Simulation summary

When CsK2Np3S8 (cesium potassium neptunium sulfide) in Pc, monoclinic is calculated with r2SCAN+rVV10, the effective hole mass along a direction tilted 5° from the c axis is 4.2 m_e, the hole effective mass mh* at 5° from the (100) normal is 5.8 m_e and the effective hole mass parallel to b is 7.2 m_e.